First-principles data

PET-MAD-S 1.6+D3(BJ) (machine-learned potential) predicts that GaBP2 (space group R3m) has a modulus of rigidity (Hill average) of 82.14 GPa, a Young's modulus E in the Hill approximation of 199.0 GPa, a stiffness matrix element C11 of 216.9 GPa, a stiffness matrix element C12 of 51.18 GPa, a stiffness matrix element C13 of 53.94 GPa and a stiffness matrix element C33 of 291.6 GPa.
MACE-MPA-0 (machine-learned potential) gives Ti8PbGe3 (space group Imm2, No. 44) a modulus of rigidity (Hill average) of 63.56 GPa, a Young's modulus E in the Hill approximation of 167.0 GPa, a maximum phonon frequency at Γ (simulation cell) of 277.5 cm^-1, a ΔE_mix vs. P63/mmc Ti2Ge and P63/mmc Ti2Pb of 13.62 meV atom⁻¹, a ν_VRH of 0.314 and an isotropic aggregate VP of 5.894 km s⁻¹.
PET-OMat-S (machine-learned potential) gives Ga4AlSb5 (space group Imm2, No. 44) a modulus of rigidity (Hill average) of 29.66 GPa, a Young's modulus E in the Hill approximation of 73.38 GPa, a ν_VRH of 0.237, a Vickers hardness HV from an empirical formula of 4.478 GPa, an isotropic aggregate VP of 4.127 km s⁻¹ and an aggregate shear-wave velocity VS of 2.423 km s⁻¹.
PET-MAD-S 1.6 (machine-learned potential) gives ZnIn3PTeSe3 (space group P1, No. 1) a modulus of rigidity (Hill average) of 20.54 GPa, a Young's modulus E in the Hill approximation of 51.36 GPa, a maximum phonon frequency at Γ (simulation cell) of 324.0 cm^-1, a ΔE_mix vs. P1 ZnIn3PTe4 and P1 ZnIn3PSe4 of 5.068 meV atom⁻¹, a ν_VRH of 0.250 and an isotropic aggregate VP of 3.434 km s⁻¹.
MACE-MPA-0 (machine-learned potential) predicts that Zr2Al3Ge (space group Pmm2, No. 25) has a modulus of rigidity (Hill average) of 51.21 GPa, a Young's modulus E in the Hill approximation of 134.0 GPa, a ν_VRH of 0.308, an isotropic aggregate VP of 5.943 km s⁻¹, an aggregate shear-wave velocity VS of 3.130 km s⁻¹ and a Debye temperature ΘD from the average sound velocity of 399.1 K.
DFT (LDA) gives AgIn3As2Se2 (space group P-4m2) a modulus of rigidity (Hill average) of 20.56 GPa, a Young's modulus E in the Hill approximation of 55.44 GPa, a stiffness matrix element C11 of 95.74 GPa, a stiffness matrix element C12 of 35.25 GPa, a stiffness matrix element C13 of 51.77 GPa and a stiffness matrix element C33 of 77.97 GPa.
PET-MAD-S 1.6 (machine-learned potential) gives CaAgZnAl2 (space group Imm2, No. 44) a modulus of rigidity (Hill average) of 25.82 GPa, a Young's modulus E in the Hill approximation of 68.17 GPa, a ν_VRH of 0.320, an isotropic aggregate VP of 4.673 km s⁻¹, an aggregate shear-wave velocity VS of 2.404 km s⁻¹ and a Debye temperature ΘD from the average sound velocity of 295.9 K.
PET-MAD-S 1.6 (machine-learned potential) predicts that InPS2Se2 (space group P1, No. 1) has a modulus of rigidity (Hill average) of 11.88 GPa, a Young's modulus E in the Hill approximation of 29.90 GPa, a ν_VRH of 0.258, an isotropic aggregate VP of 3.111 km s⁻¹, an aggregate shear-wave velocity VS of 1.776 km s⁻¹ and a Debye temperature ΘD from the average sound velocity of 195.8 K.
EAM (force field) predicts that W4Cu (space group I4/mmm, No. 139) (remark: doubtful: it relaxed to a cell whose proportions differ from the given one's by over 8%) has a modulus of rigidity (Hill average) of 128.6 GPa, a Young's modulus E in the Hill approximation of 331.6 GPa, a stiffness matrix element C11 of 443.6 GPa, a stiffness matrix element C12 of 185.4 GPa, a stiffness matrix element C13 of 183.2 GPa and a stiffness matrix element C33 of 377.0 GPa.
MACE-MPA-0 (machine-learned potential) gives K3AlGa2O6 (space group C2/m) a modulus of rigidity (Hill average) of 61.62 GPa, a Young's modulus E in the Hill approximation of 155.6 GPa, a ν_VRH of 0.263, an isotropic aggregate VP of 6.662 km s⁻¹, an aggregate shear-wave velocity VS of 3.780 km s⁻¹ and a Debye temperature ΘD from the average sound velocity of 543.8 K.
PET-OMat-S (machine-learned potential) gives PbZnS2 (space group R-3m, No. 166) a modulus of rigidity (Hill average) of 9.68 GPa, a Young's modulus E in the Hill approximation of 27.63 GPa, a stiffness matrix element C11 of 76.21 GPa, a stiffness matrix element C12 of 60.15 GPa, a stiffness matrix element C13 of 46.68 GPa and a stiffness matrix element C33 of 110.1 GPa.
PET-OMAD-S (machine-learned potential) predicts that Y2ZnGeN4 (space group I-4) has a modulus of rigidity (Hill average) of 24.64 GPa, a Young's modulus E in the Hill approximation of 69.71 GPa, a stiffness matrix element C11 of 163.6 GPa, a stiffness matrix element C12 of 125.3 GPa, a stiffness matrix element C13 of 125.4 GPa and a stiffness matrix element C33 of 150.2 GPa.